DFT results

Crystal	Symmetry	Case	Method	Remark	Result
CdMnTe2	Cmmm	-2% biaxial strain in the (100) plane	GGA-PBE	doubtful	shortest distance from Mn to its first shell of neighbours 2.906 Å; longest distance from Mn to its first shell of neighbours 2.987 Å; strain normal to the (100) plane 2.078 %
monoclinic MnSb2S4	-	-	r2SCAN+rVV10	-	shortest distance from Mn to its first shell of neighbours 2.495 Å; longest distance from Mn to its first shell of neighbours 2.622 Å
ReMn2Cu3Al6	C2/m	-	GGA-PBE	-	shortest distance from Mn to its first shell of neighbours 2.564 Å; longest distance from Mn to its first shell of neighbours 3.264 Å
MnZnAl4Te8	C2	-	GGA-PBEsol	-	shortest distance from Mn to its first shell of neighbours 2.673 Å; longest distance from Mn to its first shell of neighbours 2.673 Å
MnBr2	C2/m	-	rev-vdW-DF2	-	shortest distance from Mn to its first shell of neighbours 2.674 Å; longest distance from Mn to its first shell of neighbours 2.684 Å
NaMnF4	P2_1/c	-	GGA-PBE	-	shortest distance from Mn to its first shell of neighbours 1.846 Å; longest distance from Mn to its first shell of neighbours 1.890 Å
BaMnSb2	I4/mmm	+2.4% biaxial strain in the (001) plane, other dimensions held	GGA-PBE	not the ground state; doubtful	shortest distance from Mn to its first shell of neighbours 2.785 Å; longest distance from Mn to its first shell of neighbours 2.785 Å
MgMnS2	C2/m	-	GGA-PBE	-	shortest distance from Mn to its first shell of neighbours 2.590 Å; longest distance from Mn to its first shell of neighbours 2.601 Å
Li4Nb3Mn3Te2O16	Cm	-	r²SCAN	not the ground state	shortest distance from Mn to its first shell of neighbours 2.066 Å; longest distance from Mn to its first shell of neighbours 2.307 Å
Cd2MnZnTe4	Cm	-	GGA-PBEsol	-	shortest distance from Mn to its first shell of neighbours 2.673 Å; longest distance from Mn to its first shell of neighbours 2.717 Å
MnFe4Ni11	Cm	-	GGA-PBE	-	shortest distance from Mn to its first shell of neighbours 2.508 Å; longest distance from Mn to its first shell of neighbours 2.573 Å